surface of dried amorphous SiO2, with exposed Si atoms under strain and 1.4 free OH per square nanometre, Si atom (bonded to 3 O and C, and to O of the surface) of intact adsorbed Si(nPr)(OMe)3, coverage 0.69 × 10¹⁴ cm⁻² / HSE06 ΔSCF on r2SCAN+rVV10 geometries (remark: not checked against measurements; one small patch, and a learned potential made the glass; the surface is metastable, as it has a lower form) / core-level Si 2p3/2 binding-energy shift (relative to Si bonded to 3 O and C in gaseous Si(nPr)(OMe)3): 1.56 eV
aqueous conversion of [Hf(C2F3O2)(OH)3(H2O)2] (distorted octahedral, singlet, ligand bound by 1 carboxyl O) to [Hf(C2F3O2)(OH)3(H2O)3] (capped octahedral, singlet, ligand bound by 1 carboxyl O), balanced by liquid water; ligand, in any protonation state: trifluoroacetate / ωB97M-V/SMD//B3LYP-D4 with no outer waters (remark: not checked against measurements) / standard Gibbs energy change at 25 °C: 22.7 kJ/mol
an extra Ru atom in amorphous Nb2O5, mean over cells' lowest sites / r2SCAN+rVV10 on r2SCAN geometries (remark: not checked against measurements; a learned potential made the glass; charge or spin leaves the guest in some cells; an electronic state is unsure) / transition level above valence band (+2/+1): 2.36 eV
oxygen vacancy in Pt(111)/amorphous HfO2/Pt(111) capacitor stack, within the amorphous HfO2 layer, d = 9.4 Å from the electrode's outermost plane, interface 1, 4 Hf neighbours, 9.9×10¹³ cm^-2 / DFT (r2SCAN) (remark: one site in one model; includes a wider rearrangement of the stack; a lone defect's would differ; not checked against measurements) / formation energy at the electrode's Fermi level (against O2 molecules): 2.71 eV / scavenging energy to move this site's O into the electrode (negative if favourable) (between the electrode's inner atoms): 3.73 eV